[optB88-vdW//rev-vdW-DF2] surface reaction CH3CH2CH2CH2_ads → CH3CH2CHCH2_ads + H_ads on single-crystal Ru(10-11) (remark: not checked against measurements): reaction energy with each species adsorbed separately = -0.45 eV
[r2SCAN+rVV10] initially bare Si(100), with buckled dimers (p(2×2)), after adsorbing 6.8 HF per nm², 1.18 nm² cell (remark: a rebuilt layer, which a real surface needn't reach; from a provisional projection): pre-modification mean ICOHP of the Si-Si back bonds that survive, at surface Si that becomes bonded to 1 added H = -5.35 eV, mean ICOHP per intact Si–Si back bond in the modified surface, surface Si carrying 1 added H = -5.51 eV
[LDA] tetragonal (P42/nmc) HfO2 with Lu on 6.25% of the cation sites and Nb on 6.25% of the cation sites, stress-free, one quasi-random Hf28Lu2Nb2O64 cell (remark: the same calculation in r2SCAN+rVV10 missed its lab check; the cell is held, and may deform if free; functionals disagree widely): mean strain-clamped static permittivity, electronic plus ionic = 46.9, lowest principal low-frequency permittivity at constant strain, electronic plus ionic = 20.6, intermediate principal static dielectric constant (strain-clamped) = 52.9, highest principal component of the static clamped-strain permittivity = 67.1
[r2SCAN+rVV10//rev-vdW-DF2] reaction Al(C2H5)(Cp)* → Al(C2H5)* + (Cp)* on Al-terminated RuAl(100) (remark: this method puts whole depositions too far uphill): reaction energy with each species adsorbed separately = 0.55 eV
[PBEsol + Landauer transport] Σ11 (113)[1-10] symmetric tilt grain boundary of CaF2-structured CoSi2 with substitutional Cu on Si sites, 2.13 solute atoms per nm² (remark: the same calculation in r2SCAN missed its lab check on pure metals' clean boundaries; may not be converged): solute-induced increase in specific grain boundary resistance = -0.28 fΩ m², RA product = 1.59 fΩ m², average reflection probability R = 56.4 %, Landauer conductance divided by cross-sectional area = 0.3534 ×10¹⁵ S/m²
[r2SCAN+rVV10] shorted metal-ferroelectric-metal structure of Pca2_1 Hf0.5Zr0.5O2(111) with Ru(0001) as top and bottom electrodes, 6 cation planes thick, ordered alloy, hcp Ru strained to fit the film, abrupt single-domain model, polarization counted from cubic fluorite, with W in place of all the outermost cations and 1 O added for each outermost cation at its top interface, polarized toward the top interface (remark: not checked against measurements; the film became distorted at an interface): top-contact Schottky barrier for electrons minus that of the stoichiometric contact = -0.65 eV
[LAK on r2SCAN geometries] InGaZnO4 quenched into the amorphous state at 3 K ps⁻¹, O atom (bonded to 3 In and 1 Zn; 3.99 Å from the defect) at an O vacancy holding one H (charge -1; as H on metal; the missing O was bonded to 2 Ga and 1 Zn; nearest metals Zn at 1.4 Å, Ga at 1.4 Å, Ga at 2.0 Å, Zn at 3.4 Å and Zn at 3.7 Å) (remark: such values missed their lab check; a learned potential made the glass; it may ionize in a larger cell; metals trap two of the electrons, and in HSE06 such forms are almost never as stable as charge +1): NQCC C_Q for ¹⁷O = 1.79 MHz
[PBE0-D3(BJ)/SMD//B3LYP-D4] the aqueous cleavage of the Si-Si bond of SiF-Si at a corner of a ten-atom cage cut from silicon and capped with H, as on a (111) face (a cluster model of silicon) by F⁻, 3 further explicit waters, etchant at 1 mol/L, associative path (remark: this method missed its lab check; the change with temperature is unreliable; rough, as its top isn't a saddle; B3LYP-D4 and ωB97M-V disagree, so the saddle may be misplaced): base-10 logarithm of the per-bond Eyring rate in s⁻¹ at 80 °C and an etchant concentration of 1 mol L⁻¹ = -1.5
[HSE06] GaP, Cr_Ga defect (remark: this method missed its lab check on levels): PL band width W(300 K) for electron capture by the 0 state = 0.24 eV
[RPBE on r2SCAN+rVV10 geometries] one Ta atom on free-standing monolayer 1T-HfSe2 with one Se vacancy in the upper face (remark: not checked against measurements; may not be converged): activation energy for passing through the sheet from above, starting from the landing site = 1.35 eV, energy barrier for penetration through the sheet from below, measured from the landing site = 1.70 eV
[LAK on r2SCAN geometries] amorphous Ga-Zn oxide (Ga:Zn = 5:1), O atom (bonded to 3 Ga and 1 Zn; 3.35 Å from the defect) at interstitial H (charge -1; as a hydroxyl; nearest metals Ga at 2.3 Å, Ga at 2.4 Å, Ga at 2.4 Å, Ga at 2.9 Å and Ga at 3.0 Å) (remark: such values missed their lab check; a learned potential made the glass; metals trap two of the electrons, and in HSE06 such forms are almost never as stable as charge +1): NQCC C_Q for ¹⁷O = 4.43 MHz
[r2SCAN] NbRh (#51) (remark: the lattice has imaginary phonons at 295 K in one or more functionals): lattice parameter along the a axis = 13.6829 Å, b-axis length = 2.8442 Å, c-axis length = 4.8262 Å